DFT results

crystal  space group  method  width of hyperbolic range [eV]  mean interband ε2 from 800 to 2500 nm
Mg3InGa3  C2/m  r2SCAN  0.00  53
Sr2IrZn7  P-4m2  r2SCAN  0.00  44
orthorhombic BaPd2Al3  Cmcm, No. 63  r2SCAN  0.00  36
monoclinic Sr3Cu2In4  C2/m, No. 12  r2SCAN  0.00  29
hexagonal Zr3Pd2ZnAl3  P-62m, No. 189  r2SCAN  0.00  39
orthorhombic La3In7  Cmmm, No. 65  r2SCAN  0.00  60
hexagonal LaPt3Al2  P6/mmm, No. 191  r2SCAN  0.00  27
orthorhombic Mg5Au2Ga  Pbam, No. 55  r2SCAN  0.00  79
monoclinic SrIrO3  C2/c, No. 15  r2SCAN  0.00  4.7
orthorhombic SrPd2Zn5  Immm, No. 71  r2SCAN  0.00  52
SrCuIn  C2/m  r2SCAN  0.00  38
orthorhombic Ca2Pd2Cu  Immm, No. 71  r2SCAN  0.00  23
rhombohedral Sc4NiPt2Zn  R-3m, No. 166  r2SCAN  0.00  24
tetragonal Sr2AgAu4Al3  P-4m2, No. 115  r2SCAN  0.00  41
hexagonal Au2In3  P63/mmc, No. 194  r2SCAN  0.00  49
La3Pd2In3  P-62m  r2SCAN  0.00  38